α-cristobalite SiO2(101) surface with 4.9 single silanol groups per nm², band of the bend of OH bonded to Hf and Si (one mode per cell) at the reacting site after the step Hf-O-H* + SiMe3(NMe2) → Hf-O-SiMe3* + HNMe2 (earlier: HfCl4 binds at O-H and loses Cl as HCl, then H2O replaces the grafted group's Cl with OH, releasing HCl (three times)), lateral cell size 1.6 nm² by DFT-PBEsol (remark: not checked against measurements; another conformer than in r2SCAN+rVV10; a dipole slope is far from the other methods'; the product may have lower forms) => infrared intensity (per cell, field normal to the surface) 22 km/mol
amorphous 3:2:1 indium-gallium-zinc oxide, Ga atom (bonded to 4 O; 3.24 Å from the defect) at interstitial H (charge +1; as a hydroxyl; nearest metals In at 2.5 Å, Zn at 2.5 Å, Zn at 2.8 Å, In at 2.9 Å and In at 3.0 Å) by LAK on r²SCAN geometries (remark: such values missed their lab check; a learned potential made the glass) => quadrupole coupling C_Q of ⁷¹Ga 13.2 MHz
layered hexagonal GaN doped with 16.7 cat% In, held flat, Ga40In8N48 SQS supercell, one configuration, coherent with wurtzite (0001) at -2% biaxial strain by r²SCAN+rVV10 (remark: the same calculation in HSE06 missed its lab check) => calculated band gap (counting any defect levels) 1.9 eV
Sr-doped m-ZrO2 (space group P21/c), 3.12 cat.% Sr, with 1.56% compensating and 3.12% uncompensated vacancies on the O sites, fully relaxed Zr31SrO61 supercell, one special quasi-random structure by r²SCAN+rVV10 => density 5.763 g/cm³, effective polar phonon frequency 346 cm-1
β-Si3N4(0001) with 6.0 × 10¹⁴ NH2/cm² and 6.0 × 10¹⁴ NH/cm², etch step (*N)2ZrF2 + HF(g) → (*N)ZrF3 + *NH (HF breaking the Zr-N back bond; once the site has reacted with 1 HF; Zr in place of the reacting Si atom; the site also has a dative bond to *NH; the site also has a dative bond to *NH2), periodic slab with a lateral area of 1.50 nm² by r²SCAN+rVV10 (remark: the saddle covers only a later part of the step; the saddle may be that of another motion) => Zr-F distance at the transition state (a bond that the reaction forms) 1.98 Å, N-H distance at the transition state (a bond that the reaction forms) 1.01 Å, F-H distance at the transition state (a bond that the reaction breaks) 3.68 Å, Zr-N distance at the transition state (a bond that the reaction breaks) 3.37 Å
amorphous Ga-Zn oxide (Ga:Zn = 2:1), Ga atom (with a share of the trapped electrons; neighbours O at 1.87, 1.92 and 1.98 Å; nearest metal Ga at 2.45 Å; 1.82 Å from the defect) at an O vacancy holding one H (charge -1; as H on metal; the missing O was bonded to 3 Ga; nearest metals Ga at 1.7 Å, Ga at 1.8 Å, Ga at 2.2 Å, Zn at 2.9 Å and Ga at 3.1 Å) by HSE06 ΔSCF on r²SCAN geometries (remark: not checked against measurements; a learned potential made the glass; metals trap two of the electrons; without the cell's charged background, about 0.2 eV higher per unit of positive charge) => core-level Ga 2p binding-energy shift (relative to its element's mean in the defect-free film) -0.23 eV
orthorhombic disilicon dinitride oxide [Cmc2_1], vanadium dopant on a Si site, charge -1, spin 1, about C1 symmetry, nucleus: V with 1 O at 1.81 Å and 3 N at 1.92 to 1.95 Å, part of the defect and with the most spin by PBEsol on HSE06 geometries (remark: transition-metal guests' couplings missed their lab check; the orbital term is left out, and may be large) => isotropic ⁵¹V hyperfine coupling a -85.9 MHz, axial ⁵¹V hyperfine coupling b (A∥ = a + 2b) -31.3 MHz
amorphous HfO2 on monolayer WSe2, O dangling bond (backed by one Hf) (charge +1; 0.3 Å into the amorphous HfO2 from the interface; nearest its centre are O at 0.0 Å, Se at 1.7 Å and Hf at 2.1 Å) in a stack by PBEsol on HSE06+D3(BJ) geometries (remark: atoms' shifts narrowly missed their lab check; one small model of the interface; includes a wider rearrangement of the stack; atoms move off their sites) => initial-state O 1s binding-energy shift caused by the defect (one atom 0.0 Å from the defect's centre) 1.80 eV, initial-state Se 3d binding-energy shift caused by the defect (one atom 1.7 Å from the defect's centre) 2.07 eV, initial-state Hf 4f binding-energy shift caused by the defect (one atom 2.1 Å from the defect's centre) 0.99 eV, initial-state O 1s binding-energy shift caused by the defect (mean over 2 atoms 2.9 Å from the defect's centre) 0.21 eV, initial-state O 1s binding-energy shift caused by the defect (one atom 3.0 Å from the defect's centre) 0.34 eV, initial-state O 1s binding-energy shift caused by the defect (one atom 3.4 Å from the defect's centre) 0.25 eV
an O vacancy near the interface of amorphous SiO2 on monolayer MoS2, 7.3 Å into the amorphous SiO2 from interface 2, at a site bonded to 2 Si by HISS (remark: one site in one model; a metastable level in HSE06; not converged with the cell's size; the same calculation in HSE06 missed its lab check) => transition level above valence band of monolayer MoS2 (+2/+1) 1.48 eV
amorphous 3:1:1 indium-gallium-zinc oxide, Zn atom (bonded to 6 O; 2.56 Å from the defect) at interstitial H (charge +1; as a hydroxyl; nearest metals In at 2.4 Å, Zn at 2.5 Å, Zn at 2.6 Å, In at 2.6 Å and In at 2.6 Å) by HSE06 on r²SCAN geometries (remark: such values missed their lab check; a learned potential made the glass) => quadrupole coupling C_Q of ⁶⁷Zn -15.7 MHz
β-Ga2O3 [C2/m], Pd on Ga's site, on the Ga site with 6 O neighbours at a mean 2.00 Å, net spin 1 μB at charge 0 and 2 μB at charge -1 by DFT-r2SCAN (remark: the host also self-traps holes; such barriers missed their lab check, and real ones can be far lower) => Marcus capture barrier (hole capture at charge -1) 0.40 eV
supported Fe cluster (6 atoms) on clean TiO2(110) in the rutile structure, unreacted adsorbed state by DFT-PBEsol (remark: the same calculation in r2SCAN+rVV10 missed its lab check; depends on the slab's thickness; the flat form isn't level) => energy of the heaped or upright form less the flat-lying form -0.33 eV
single Ge-for-Si substitution 3.4 Å under the mixed Si–Ti termination of TiSi(210), cell axes ordered b < c < a by r²SCAN+rVV10 on rescaled rev-vdW-DF2 geometries (remark: the same calculation in rev-vdW-DF2 missed its lab check on pure metals) => substitution energy (Ge taken from solid Ge, Si returned to solid Si) 0.38 eV, segregation energy (from the like site 5.0 Å deep, negative if this site is favored) 0.03 eV
pristine GaN(10-10), ordered monolayer of the phosphonic acid C11H26NO3P (R-PO(OH)2 → RPO3H* + H*, R = 11-aminoundecyl, H* on a surface anion), grafting density 3.04 molecules/nm², 1 per simulation cell by rev-vdW-DF2 (remark: this kind of calculation missed its lab check; protons moved, so the layer isn't quite the equation's product) => monolayer thickness (from the uncoated surface's top atom to the molecules', not counting H) 11.2 Å
polar Pca2₁ phase of Hf0.5Zr0.5O2 with 12.5 cat.% Y and compensating vacancies on 3.12% of O sites, (111) film biaxially strained by 0%, one Hf14Zr14Y4O62 SQS, P reversal in 32 f.u., lowest path found, path unconstrained by r²SCAN+rVV10 (remark: not checked against measurements) => switching barrier 62.7 meV per formula unit
3C-silicon carbide, defect pair of a P dopant on a Si site and a B dopant on a Si site (P_Si–B_Si), 3C polytype, charge state 0, point group Cs by RPBE at r²SCAN's lattice => mean distance from P to 4 C neighbours (for the defect's P) 1.832 Å, mean distance from B to 3 C neighbours (for the defect's B) 1.747 Å
the aqueous cleavage of the Si-N bond of Si(NH2)3-N(SiH3)2 (a cluster model of silicon nitride) by H3PO4 with H3O⁺, 3 further explicit waters, etchant at 1 mol/L, its parts already together, associative path by r²SCAN-D4/SMD//B3LYP-D4 (remark: this method missed its lab check; in ωB97M-V/SMD it lies below a neighboring minimum, so is no barrier from that side) => Gibbs energy of the second transition state relative to the separated reactants (H transfer, 25 °C) -85.6 kJ/mol
Mg-substituted 3C-SiC (F-43m) at a doping level of 1.5×10²¹ atoms/cm³ (3.12% of C lattice positions), non-SOC calculation, ordered array of charge-neutral dopants, undoped r2SCAN cell parameters, dopant point group 3m by DFT-r2SCAN (remark: not checked against measurements; another form is close in energy, and other methods may prefer it; one dopant per cell can't show mixed charge states) => number of free carriers per dopant in the host's bands 0.00
clean Si(111)-2 × 2 bearing adatoms, band of the wag of SiH2 bonded to C and Si (mixed with the rock of CH3 bonded to Si; Si-C stretch of CH3 bonded to Si; one mode per cell) at the reacting site after the step SiH3CH3(g) → SiH2CH3* + H* (at an adatom and the nearest rest atom (bare Si and bare Si)), lateral cell size 1.5 nm² by rev-vdW-DF2 (remark: not checked against measurements; the product may have lower forms) => infrared intensity (per cell, field normal to the surface) 4.6 km/mol
reaction Rh(EtCp)(cod)* → Rh(cyclo[CH2CH2CHCHCH2CHCHCH])(EtCp)* + H* on Rh(211), cod: 1,5-cyclooctadiene by r²SCAN+rVV10//rev-vdW-DF2 (remark: the same calculation in rev-vdW-DF2 missed its lab check; an adsorbate's ring lies on the surface, and has nearly left its metal; the slab's lower magnetic state isn't used) => activation barrier from the adsorbed reactant 0.53 eV
wurtzite ZnO [P63mc], Al on Zn's site, charge +1, C3v symmetry, local vibrational mode: the 3rd highest of 5, mostly of atoms other than the defect's Al by RPBE at r²SCAN's lattice (remark: its lab check passed, but had no case like this) => harmonic wavenumber 655 cm-1
amorphous In-Zn-O with In:Zn = 1:1, In atom (bonded to 6 O at 2.07 to 2.33 Å), quenched structure 5, no defects by r²SCAN with semicore states (remark: such values missed their lab check, which had only other elements; a learned potential made the glass) => quadrupole coupling C_Q of ¹¹⁵In -224 MHz
germanium, defect pair of Si on a lattice site and N on a lattice site (Si_Ge–N_Ge), at the measured lattice, charge 0, spin 1/2, about Cs symmetry, nucleus: N with 1 Si at 1.80 Å and 2 Ge at 1.99 to 2.00 Å, part of the defect, 3.02 Å from the atom with the most spin by DFT-HSE06 => net p spin on the atom (in its PAW sphere) 0.048 electrons
gaseous Si(OH)3, name: trihydroxosilicon by binary-encounter-Bethe (BEB) theory on G0W0 levels//ωB97X-D3(BJ) (remark: this method missed its lab check) => peak total electron-impact ionization cross section 8.85 Å²